## tetragonal ordered Ga0.375Al0.625Sb(101) slab in P-4
r²SCAN+rVV10 results
specific surface energy: 0.87 J m⁻²